LAK gives the (110) cubic GaAs surface (6.0 Å film) an ionization energy of 5.29 eV. Experiment gives the (110) surface of GaAs (F-43m) an ionisation energy of 5.56 eV (single crystal, (110) face, cleaved surface, photoelectric yield).